{"compound": "BaSrF2", "space_group": "#166", "method": "PET-MAD-S 1.6 (machine-learned potential)", "bulk modulus B [GPa]": 36}
{"compound": "Mg2CdZn2Se5", "space_group": "#44", "method": "PET-OMat-S (machine-learned potential)", "bulk modulus B [GPa]": 49}
{"compound": "SrZnAsI", "space_group": "#166", "method": "PET-OMat-S+D3(BJ) (machine-learned potential)", "bulk modulus B [GPa]": 28}
{"compound": "BaAgSn", "space_group": "#194", "method": "HSE06", "bulk modulus B [GPa]": 36}
{"compound": "Ca2Al2S2Se3", "space_group": "#164", "method": "LDA", "bulk modulus B [GPa]": 39}
{"compound": "Ta4V3", "space_group": "#191", "method": "PBEsol", "bulk modulus B [GPa]": 206}
{"compound": "CdTi2C", "space_group": "#160", "method": "PBEsol", "bulk modulus B [GPa]": 125}
{"compound": "Cs2KAl3Bi3H3", "space_group": "#146", "method": "SevenNet-l3i5 (machine-learned potential)", "bulk modulus B [GPa]": 13}
{"compound": "MnCdCl2", "space_group": "#12", "method": "PBEsol", "bulk modulus B [GPa]": 13}
{"compound": "Zr2TiSb", "space_group": "#123", "method": "SevenNet-l3i5 (machine-learned potential)", "bulk modulus B [GPa]": 111}
{"compound": "Zr2ReRh", "space_group": "#123", "method": "MACE-MPA-0 (machine-learned potential)", "bulk modulus B [GPa]": 194}
{"compound": "Ta2WSi6", "space_group": "C222", "method": "PET-OMat-S (machine-learned potential)", "bulk modulus B [GPa]": 195}
{"compound": "Hg3Zn2S5", "space_group": "#44", "method": "PET-MAD-S 1.6 (machine-learned potential)", "bulk modulus B [GPa]": 62}
{"compound": "OsCu5", "space_group": "#65", "method": "MACE-MPA-0 (machine-learned potential)", "bulk modulus B [GPa]": 165}
{"compound": "Hf2TiN", "space_group": "#71", "method": "r2SCAN", "bulk modulus B [GPa]": 166}
{"compound": "NaIBr2", "space_group": "#194", "method": "HISS", "bulk modulus B [GPa]": 12}
{"compound": "Pd2Au2Sn", "space_group": "#139", "method": "PET-OMAD-S (machine-learned potential)", "bulk modulus B [GPa]": 154}
{"compound": "Li2MgHgN2", "space_group": "#160", "method": "PBEsol", "bulk modulus B [GPa]": 94}
{"compound": "Ta3Al2Si4", "space_group": "#5", "method": "PET-MAD-S 1.6 (machine-learned potential)", "bulk modulus B [GPa]": 153}
{"compound": "In3TiAl2Sb6", "space_group": "#25", "method": "SevenNet-0 (machine-learned potential)", "bulk modulus B [GPa]": 43}
{"compound": "CdZn3SeTe3", "space_group": "R3m", "method": "PET-OMAD-S (machine-learned potential)", "bulk modulus B [GPa]": 49}
{"compound": "Pb3CdTe3S", "space_group": "Pmmm", "method": "PBEsol", "bulk modulus B [GPa]": 49}
{"compound": "In3PAsSb", "space_group": "#21", "method": "PBEsol", "bulk modulus B [GPa]": 53}
{"compound": "AgAlSiO4", "space_group": "#82", "method": "MACE-MPA-0 (machine-learned potential)", "bulk modulus B [GPa]": 68}
{"compound": "CaAg3Ga2", "space_group": "#65", "method": "PET-OMAD-S (machine-learned potential)", "bulk modulus B [GPa]": 75}
{"compound": "TiCr2SiC4", "space_group": "#156", "method": "SevenNet-0 (machine-learned potential)", "remark": "doubtful: it relaxed to a cell whose proportions differ from the given one's by over 8%", "bulk modulus B [GPa]": 226}
{"compound": "BaSr3Sn2S8", "space_group": "C2", "method": "PBEsol", "bulk modulus B [GPa]": 30}
{"compound": "TiWRu6", "space_group": "#123", "method": "PET-OMAD-S (machine-learned potential)", "bulk modulus B [GPa]": 279}
{"compound": "Ti3Pb", "space_group": "#63", "method": "PBEsol", "bulk modulus B [GPa]": 118}
{"compound": "BaHgBiH", "space_group": "#129", "method": "PBEsol", "bulk modulus B [GPa]": 38}
{"compound": "W2V3", "space_group": "#69", "method": "MACE-MPA-0 (machine-learned potential)", "bulk modulus B [GPa]": 253}
{"compound": "Al4AsP3", "space_group": "#38", "method": "PET-OMat-S+D3(BJ) (machine-learned potential)", "bulk modulus B [GPa]": 84}